Calculated properties

TiNb (Fd-3m), no spin by GGA-PBE → bulk modulus 137 GPa
RbPaSe3 (#185), NM calculation by r2SCAN+rVV10 → volume 34.1 Å³/atom